Calculated properties

Crystal	Space group	Case	Method	Remark	Result
the reaction N2H4* → NH2NH* + H* on Ru(0001) precovered with 1.3 cod per nm²	-	1.59 nm² cell, cod: 1,5-cyclooctadiene	harmonic transition-state theory on rev-vdW-DF2	this method missed its lab check on clean surfaces' barriers; any barrier to entering the layer is left out	log10 of the reaction probability per collision from the gas (300 °C, if the layer doesn't block it) 0.0
HfO₂(1̄11) (monoclinic, clean surface)	-	one impact of a neutral 25 eV Cl atom, incident along the normal, aimed at a point 0.1 Å from the highest Hf atom, on a line that passes 1.69 Å from O at the top and 0.10 Å from Hf 0.9 Å below the top, slab at 0 K, at the moment of the greatest force on the projectile	r2SCAN molecular dynamics	the total energy wasn't well conserved; one trajectory, not a mean	kinetic energy of the projectile 0.27 eV
galena (PbS)	Fm-3m	Se on S's site, with the pure elements as reservoirs	HSE06	not checked against measurements	formation energy with Fermi level in mid gap 0.00 eV; most stable charge with Fermi level in mid gap 0.00 e; formation energy with Fermi level at valence band top (charge 0) 0.00 eV
magnesium aluminate spinel	-	Pdᵢ	r2SCAN with HSE06 band edges	a lower state may be missing	zero phonon line (hole capture at charge 0) 4.03 eV; relaxation energy (hole capture at charge 0) 1.38 eV; mean phonon energy (hole capture at charge 0) 65 meV; classical barrier to nonradiative capture (hole capture at charge 0) 1.27 eV; emission width at 300 K (hole capture at charge 0) 0.76 eV
SiBrCH₃* dissociation to SiCH₃* and Br* on C54-phase TiSi₂(131) with mixed Si/Ti termination (indexed with a < b < c)	-	-	harmonic transition-state theory on RPBE//rev-vdW-DF2	-	log10 of the forward rate constant in s⁻¹ (200 °C) 11.6; log10 of the forward rate constant in s⁻¹ (300 °C) 11.7; log10 of the forward rate constant in s⁻¹ (400 °C) 11.7; log10 of the backward rate constant in s⁻¹ (300 °C, per site at unit coverages) 2.3
IrSi	Pnma	Au migration by the vacancy mechanism, on Si's site, paired with a vacancy of Si, axes b < a < c, rich limits set by the pure elements or spontaneous vacancies, ignoring other compounds	PBEsol on r2SCAN geometries	the same calculation in r2SCAN missed its lab check; diffusion in real samples may be far faster	activation energy of diffusion with equilibrium vacancies (Ir-rich) 2.76 eV; activation energy of diffusion with equilibrium vacancies (Si-rich) 4.22 eV
amorphous Ga-Zn oxide (Ga:Zn = 2:1)	-	Ga atom (bonded to 4 O; 3.90 Å from the defect) at an O vacancy (charge 0; the missing O was bonded to 2 Ga and 1 Zn; nearest metals Ga at 1.4 Å, Zn at 1.7 Å, Ga at 1.8 Å, Zn at 3.3 Å and Ga at 3.5 Å)	LAK on r2SCAN geometries	such values missed their lab check; a learned potential made the glass	quadrupole coupling C_Q of ⁷¹Ga -17.2 MHz
N_O near the a-Al₂O₃/a-In₃GaZn₂O₈ interface	-	6.9 Å into the amorphous In3GaZn2O8 from interface 1, at a site bonded to 1 Ga + 1 In + 2 Zn, Fermi level at the VBM of amorphous In3GaZn2O8, against N2 molecules and O2 molecules	r2SCAN	one site in one model; includes a wider rearrangement of the stack; not converged with the cell's size; not checked against measurements	formation energy (charge +5) 0.36 eV; formation energy (charge +3) 1.63 eV; formation energy (charge +2) 2.57 eV; formation energy (charge +1) 3.62 eV